## Li2F (P-3m1)
SevenNet-0 (machine-learned potential) results
Hill shear modulus: 10.68 GPa
modulus of elasticity (Hill average): 29.38 GPa
C11: 55.09 GPa
C12: 30.38 GPa
C13: 23.28 GPa
C33: 98.39 GPa

## trigonal ordered In0.5Ga0.5As (P3m1), biaxially strained by +1.5% in the (11-20) plane, cell otherwise fixed
mBJ results
calculated band-gap energy: 0.39 eV
experimental value: In0.5Ga0.5As (alloy): band gap = 0.8 eV (polycrystal, 100 K, direct, n = 5e16 to 2.5e18 cm-3, photoconductivity)

## orthorhombic Na2AgF4 (Cmmm)
DFT (PBE) results
formation enthalpy: -1.97 eV/atom

## orthorhombic Ti3MoAl8 (Amm2), +0.75% uniaxial deformation along [100]
TPSS results
calculated band-gap energy: 0.00 eV